| crystal | space group | case | functional | remark | γ$_{surf}$ [J m⁻²] |
|---|---|---|---|---|---|
| α-tellurium dioxide | - | (101) surface, 8.1 Å film | r2SCAN meta-GGA | - | 0.39 |
| Rb$_2$ReCl$_6$ | Fm$\bar{3}$m | (111) surface, 23.0 Å film | LDA (VWN) | not the ground state; doubtful: it includes the strain energy of another functional's geometry | 0.11 |
| Sc$_2$HfCu | P4/mmm | (110) surface, 6.7 Å film | r2SCAN meta-GGA | - | 1.44 |
| MgPt2Ni | I4/mmm | (100) surface, 7.8 Å film | EAM (force field) | - | 1.59 |
| TiTaSb | I4/mmm | (001) surface, 7.1 Å film | BEEF-vdW | doubtful: it includes the strain energy of another functional's geometry | 0.78 |
| Mg$_3$MnO$_4$ | I4/mmm | (100) surface, 4.3 Å film | r2SCAN+rVV10 | not the ground state; doubtful: it includes the strain energy of another functional's geometry | 1.12 |
| URuGa | P$\bar{6}$2m | (10$\bar{1}$0) surface, 11.6 Å film | DFT (PBEsol) | - | 1.88 |
| Co4Pt3Ni | Immm | (010) surface, 3.7 Å film | DFT (PBEsol) | - | 2.54 |
| CaMnAsH | P4/nmm | (100) surface, 7.6 Å film | DFT (PBEsol) | - | 1.30 |
| InGa$_2$N$_2$As | Imm2 | (100) surface, 3.4 Å film | HSE06 hybrid DFT | doubtful: it includes the strain energy of another functional's geometry | 0.40 |
| La$_3$ScO$_6$ | Amm2 | (010) surface, 18.7 Å film | MACE-MPA-0 (machine-learned potential) | - | 1.48 |
| nickel tungstate | P2/c | (110) surface, 7.1 Å film | MACE-MPA-0 (machine-learned potential) | not the ground state | 0.84 |
| perovskite LuGaO$_3$ | - | (001) surface, 10.3 Å film | HSE06 hybrid DFT | - | 1.51 |
| NbW$_2$Mo | Fm$\bar{3}$m | (110) surface, 4.5 Å film | MACE-MPA-0 (machine-learned potential) | - | 2.78 |
| Y$_4$SiGeS$_2$ | I$\bar{4}$m2 | (100) surface, 11.3 Å film | SG4 | doubtful: it includes the strain energy of another functional's geometry | 0.85 |
| ZrTiAs$_2$ | P$\bar{3}$m1 | (11$\bar{2}$0) surface, 9.2 Å film | SG4 | doubtful: it includes the strain energy of another functional's geometry | 1.67 |